First-principles data

r2SCAN predicts that BaRh4O8 (R-3m) has an ωp of 1.00 eV, a r.m.s. Fermi speed of 1.48 ×10⁵ m/s, a figure of merit ρ0λ of 79.4 ×10⁻¹⁶ Ω m², a lowest free-carrier plasma energy of 0.10 eV, a maximum Drude plasma frequency of 1.22 eV and a ρλ along the most favorable axis of 53.2 ×10⁻¹⁶ Ω m². r2SCAN gives RuV₃ (Fm-3m) an ωp of 5.71 eV, a r.m.s. Fermi speed of 5.76 ×10⁵ m/s and a figure of merit ρ0λ of 9.42 ×10⁻¹⁶ Ω m². r2SCAN predicts that MoVHf (Imma) has an ωp of 4.08 eV, a r.m.s. Fermi speed of 3.07 ×10⁵ m/s, a figure of merit ρ0λ of 10.2 ×10⁻¹⁶ Ω m², a lowest free-carrier plasma energy of 3.39 eV, a maximum Drude plasma frequency of 5.12 eV and a ρλ along the most favorable axis of 7.36 ×10⁻¹⁶ Ω m². r2SCAN predicts that Zn₃Ni₂Gd₄ (P2/m) has an ωp of 2.30 eV, a r.m.s. Fermi speed of 2.73 ×10⁵ m/s, a figure of merit ρ0λ of 28.1 ×10⁻¹⁶ Ω m², a lowest free-carrier plasma energy of 2.10 eV, a maximum Drude plasma frequency of 2.51 eV and a ρλ along the most favorable axis of 26.2 ×10⁻¹⁶ Ω m². r²SCAN+U predicts that V₃TiLi₂O₈ (R-3m) has an ωp of 0.50 eV, a r.m.s. Fermi speed of 1.29 ×10⁵ m/s, a figure of merit ρ0λ of 270 ×10⁻¹⁶ Ω m², a lowest free-carrier plasma energy of 0.45 eV, a maximum Drude plasma frequency of 0.52 eV and a ρλ along the most favorable axis of 261 ×10⁻¹⁶ Ω m². r2SCAN predicts that RuScYO₆ (P-31c) has an ωp of 1.06 eV, a r.m.s. Fermi speed of 1.17 ×10⁵ m/s, a figure of merit ρ0λ of 54.8 ×10⁻¹⁶ Ω m², a lowest free-carrier plasma energy of 0.97 eV, a maximum Drude plasma frequency of 1.22 eV and a ρλ along the most favorable axis of 41.1 ×10⁻¹⁶ Ω m². r2SCAN predicts that Sc4PtGaO (Cmcm) has an ωp of 2.28 eV, a r.m.s. Fermi speed of 2.56 ×10⁵ m/s, a figure of merit ρ0λ of 27.6 ×10⁻¹⁶ Ω m², a lowest free-carrier plasma energy of 1.06 eV, a maximum Drude plasma frequency of 2.73 eV and a ρλ along the most favorable axis of 19.4 ×10⁻¹⁶ Ω m². r2SCAN predicts that RhFe₃ (P4/mmm) has an ωp of 5.30 eV, a r.m.s. Fermi speed of 6.64 ×10⁵ m/s, a figure of merit ρ0λ of 14.1 ×10⁻¹⁶ Ω m², a lowest free-carrier plasma energy of 5.17 eV, a maximum Drude plasma frequency of 5.36 eV and a ρλ along the most favorable axis of 13.5 ×10⁻¹⁶ Ω m². r²SCAN+rVV10 gives Yb₂DyPrS₆ (P2₁/m) an ωp of 0.67 eV, a r.m.s. Fermi speed of 0.84 ×10⁵ m/s, a figure of merit ρ0λ of 125 ×10⁻¹⁶ Ω m², a lowest free-carrier plasma energy of 0.49 eV, a maximum Drude plasma frequency of 0.79 eV and a ρλ along the most favorable axis of 75.0 ×10⁻¹⁶ Ω m². r2SCAN predicts that InPt₄Nd (F-43m) has an ωp of 3.49 eV, a r.m.s. Fermi speed of 4.00 ×10⁵ m/s and a figure of merit ρ0λ of 17.0 ×10⁻¹⁶ Ω m². r2SCAN gives Ga₂Zn₁₅Ba₂ (R-3m) an ωp of 3.46 eV, a r.m.s. Fermi speed of 6.85 ×10⁵ m/s, a figure of merit ρ0λ of 31.0 ×10⁻¹⁶ Ω m², a lowest free-carrier plasma energy of 3.28 eV, a maximum Drude plasma frequency of 3.80 eV and a ρλ along the most favorable axis of 26.3 ×10⁻¹⁶ Ω m². r2SCAN predicts that W2GaSi3 (P4mm) has an ωp of 3.67 eV, a r.m.s. Fermi speed of 4.86 ×10⁵ m/s, a figure of merit ρ0λ of 18.4 ×10⁻¹⁶ Ω m², a lowest free-carrier plasma energy of 2.28 eV, a maximum Drude plasma frequency of 4.20 eV and a ρλ along the most favorable axis of 14.3 ×10⁻¹⁶ Ω m². r²SCAN+U predicts that CrRhSnO6 (P42nm) has an ωp of 0.41 eV, a r.m.s. Fermi speed of 1.49 ×10⁵ m/s, a figure of merit ρ0λ of 459 ×10⁻¹⁶ Ω m², a lowest free-carrier plasma energy of 0.11 eV, a maximum Drude plasma frequency of 0.50 eV and a ρλ along the most favorable axis of 318 ×10⁻¹⁶ Ω m². r²SCAN+rVV10 predicts that La₄AsSe₃ (Pm-3m) has an ωp of 4.64 eV, a r.m.s. Fermi speed of 7.05 ×10⁵ m/s and a figure of merit ρ0λ of 16.3 ×10⁻¹⁶ Ω m². r2SCAN gives Sn₅PtCa₃ (P-62m) an ωp of 4.15 eV, a r.m.s. Fermi speed of 6.64 ×10⁵ m/s, a figure of merit ρ0λ of 20.0 ×10⁻¹⁶ Ω m², a lowest free-carrier plasma energy of 3.42 eV, a maximum Drude plasma frequency of 4.47 eV and a ρλ along the most favorable axis of 17.7 ×10⁻¹⁶ Ω m². r2SCAN gives PtCaAs₂ (P2/m) an ωp of 2.61 eV, a r.m.s. Fermi speed of 7.55 ×10⁵ m/s, a figure of merit ρ0λ of 56.3 ×10⁻¹⁶ Ω m², a lowest free-carrier plasma energy of 1.90 eV, a maximum Drude plasma frequency of 3.10 eV and a ρλ along the most favorable axis of 41.2 ×10⁻¹⁶ Ω m². r2SCAN gives Ga₂Zn₆Cu (Immm) an ωp of 7.98 eV, a r.m.s. Fermi speed of 11.6 ×10⁵ m/s, a figure of merit ρ0λ of 9.38 ×10⁻¹⁶ Ω m², a lowest free-carrier plasma energy of 7.68 eV, a maximum Drude plasma frequency of 8.20 eV and a ρλ along the most favorable axis of 8.80 ×10⁻¹⁶ Ω m². r2SCAN predicts that Ga₄Rh₂Sc₃ (C2/m) has an ωp of 3.82 eV, a r.m.s. Fermi speed of 4.39 ×10⁵ m/s, a figure of merit ρ0λ of 15.9 ×10⁻¹⁶ Ω m², a lowest free-carrier plasma energy of 3.56 eV, a maximum Drude plasma frequency of 4.11 eV and a ρλ along the most favorable axis of 14.8 ×10⁻¹⁶ Ω m². r2SCAN gives BiNi₂Te (Pbcm) an ωp of 4.40 eV, a r.m.s. Fermi speed of 5.08 ×10⁵ m/s, a figure of merit ρ0λ of 13.9 ×10⁻¹⁶ Ω m², a lowest free-carrier plasma energy of 4.08 eV, a maximum Drude plasma frequency of 4.57 eV and a ρλ along the most favorable axis of 13.0 ×10⁻¹⁶ Ω m². r2SCAN predicts that CuPtRhSc (F-43m) has an ωp of 4.75 eV, a r.m.s. Fermi speed of 4.97 ×10⁵ m/s and a figure of merit ρ0λ of 11.9 ×10⁻¹⁶ Ω m². r2SCAN gives GaSr₂Ge₃ (Cm) an ωp of 3.20 eV, a r.m.s. Fermi speed of 5.51 ×10⁵ m/s, a figure of merit ρ0λ of 27.4 ×10⁻¹⁶ Ω m², a lowest free-carrier plasma energy of 2.76 eV, a maximum Drude plasma frequency of 3.57 eV and a ρλ along the most favorable axis of 23.2 ×10⁻¹⁶ Ω m². r2SCAN gives CrAu5 (C2/m) an ωp of 5.16 eV, a r.m.s. Fermi speed of 7.95 ×10⁵ m/s, a figure of merit ρ0λ of 15.4 ×10⁻¹⁶ Ω m², a lowest free-carrier plasma energy of 4.53 eV, a maximum Drude plasma frequency of 5.78 eV and a ρλ along the most favorable axis of 12.7 ×10⁻¹⁶ Ω m². r²SCAN+rVV10 predicts that PtTeSe (P3m1) has an ωp of 3.16 eV, a r.m.s. Fermi speed of 5.31 ×10⁵ m/s, a figure of merit ρ0λ of 27.8 ×10⁻¹⁶ Ω m², a lowest free-carrier plasma energy of 3.12 eV, a maximum Drude plasma frequency of 3.19 eV and a ρλ along the most favorable axis of 27.0 ×10⁻¹⁶ Ω m². r2SCAN gives μ-Fe₆Ta₇ an ωp of 2.37 eV, a r.m.s. Fermi speed of 2.05 ×10⁵ m/s, a figure of merit ρ0λ of 20.7 ×10⁻¹⁶ Ω m², a lowest free-carrier plasma energy of 1.48 eV, a maximum Drude plasma frequency of 2.70 eV and a ρλ along the most favorable axis of 16.3 ×10⁻¹⁶ Ω m². r2SCAN predicts that Ni2CoSb (P4/mmm) has an ωp of 4.70 eV, a r.m.s. Fermi speed of 5.96 ×10⁵ m/s, a figure of merit ρ0λ of 14.3 ×10⁻¹⁶ Ω m², a lowest free-carrier plasma energy of 4.68 eV, a maximum Drude plasma frequency of 4.71 eV and a ρλ along the most favorable axis of 14.0 ×10⁻¹⁶ Ω m². r2SCAN predicts that Sn₂Nb₃ScC₂ (P3m1) has an ωp of 4.19 eV, a r.m.s. Fermi speed of 5.16 ×10⁵ m/s, a figure of merit ρ0λ of 15.5 ×10⁻¹⁶ Ω m², a lowest free-carrier plasma energy of 2.09 eV, a maximum Drude plasma frequency of 4.92 eV and a ρλ along the most favorable axis of 11.6 ×10⁻¹⁶ Ω m². r2SCAN gives LaNi2GeN (Cmcm) an ωp of 2.74 eV, a r.m.s. Fermi speed of 2.96 ×10⁵ m/s, a figure of merit ρ0λ of 20.6 ×10⁻¹⁶ Ω m², a lowest free-carrier plasma energy of 2.60 eV, a maximum Drude plasma frequency of 2.94 eV and a ρλ along the most favorable axis of 17.9 ×10⁻¹⁶ Ω m². r2SCAN gives SnHfFe₂ (Fm-3m) an ωp of 2.57 eV, a r.m.s. Fermi speed of 2.68 ×10⁵ m/s and a figure of merit ρ0λ of 22.0 ×10⁻¹⁶ Ω m². r²SCAN+rVV10 gives Sn₂Sr₆NSe (Fm-3m) an ωp of 2.19 eV, a r.m.s. Fermi speed of 3.06 ×10⁵ m/s and a figure of merit ρ0λ of 37.4 ×10⁻¹⁶ Ω m². r2SCAN gives Cr₈Mn₃CuS₁₆ (R3m) an ωp of 0.93 eV, a r.m.s. Fermi speed of 1.57 ×10⁵ m/s, a figure of merit ρ0λ of 93.5 ×10⁻¹⁶ Ω m², a lowest free-carrier plasma energy of 0.56 eV, a maximum Drude plasma frequency of 1.06 eV and a ρλ along the most favorable axis of 72.3 ×10⁻¹⁶ Ω m². r2SCAN gives Nb₃AsS₃ (P6₃/m) an ωp of 2.12 eV, a r.m.s. Fermi speed of 3.55 ×10⁵ m/s, a figure of merit ρ0λ of 40.7 ×10⁻¹⁶ Ω m², a lowest free-carrier plasma energy of 1.33 eV, a maximum Drude plasma frequency of 3.15 eV and a ρλ along the most favorable axis of 18.8 ×10⁻¹⁶ Ω m². r2SCAN predicts that ZnIr₄Nb₃ (P4/mmm) has an ωp of 6.77 eV, a r.m.s. Fermi speed of 5.96 ×10⁵ m/s, a figure of merit ρ0λ of 6.87 ×10⁻¹⁶ Ω m², a lowest free-carrier plasma energy of 5.95 eV, a maximum Drude plasma frequency of 7.14 eV and a ρλ along the most favorable axis of 6.12 ×10⁻¹⁶ Ω m².